crystal  symmetry  theory  m_e* [m₀]
NaPaI4  C2/m  r²SCAN+rVV10  2.80
Mn3GeI8  R-3m  r²SCAN+U+rVV10  0.49
Ag2F8Sn  C2/m, no. 12  r²SCAN  4.60
C9H6N12S4Zn4  R3m, no. 160  r²SCAN+rVV10  2.50